intermetallic La<sub>2</sub>Pd<sub>3</sub>NiGa<sub>2</sub> in P3m1, Sr<sub>La</sub> (14-fold site), 1 in 8 by r²SCAN -> a 4.358 angstrom, unit-cell parameter c 9.829 angstrom, doped-site bond distance d<sub>avg</sub>, averaged over the 14 nearest neighbours 3.306 angstrom, volumetric strain based on volume per atom 0.577 %
c-BN, Ga<sub>B</sub>, 1 in 27 by r2SCAN+D3(BJ) (remark: doubtful: it includes the strain energy of another functional's geometry) -> energy of substitution 4.85 eV
francium zinc arsenide FrZnAs in P-6m2, Ga<sub>Zn</sub>, 1 in 12 by PET-MAD-S 1.6 (machine-learned potential) -> energy of substitution 0.09 eV
Ba3CaMg in Cmcm by GGA-PBEsol -> volume 47.1 Å3/atom
Ca2PdCuP2 in Amm2 by r²SCAN -> a 8.189 angstrom, unit-cell parameter b 4.043 angstrom, unit-cell parameter c 6.974 angstrom, density ρ 4.489 g/cc, average nearest-neighbor distance ⟨d<sub>NN</sub>⟩ 2.583 angstrom, average distance from Cu to its 3 nearest neighbors 2.329 angstrom
strontium bismuth arsenide SrBiAs in Cmcm, (001) slab, 8.7 Å film by SG4 (remark: doubtful: it includes the strain energy of another functional's geometry) -> surface energy σ 0.41 J/m2
TiNiSi4 in C2/m, neutral Ni-on-Si antisite (next to 3 Si and 4 Ti), 36-atom cell by rev-vdW-DF2 -> D(E) averaged from about 0.4 eV below to about 0.4 eV above E<sub>F</sub> 0.410 states/eV per atom
infinite-layer CuCaO<sub>2</sub>, Na<sub>Cu</sub>, 1 in 8 by N12 (remark: doubtful: it includes the strain energy of another functional's geometry) -> energy of substitution -0.38 eV